Calculated properties

## cerium silicide (Ce₂Si₇) [Cmmm]
GGA-PBEsol results
fraction of time with no 4f electrons on Ce within the Kondo model: 27 %
common logarithm of the Kondo scale TK in K: 3.7
average 4f hybridisation strength Δ in the 3 eV window just below EF: 179 meV